We ran rSCAN on the strontium lead copper oxide SrPbCu4O6 (C2/m, monoclinic) (-4.5% [100] uniaxial strain) and found that its calculated bandgap is 0.00 eV.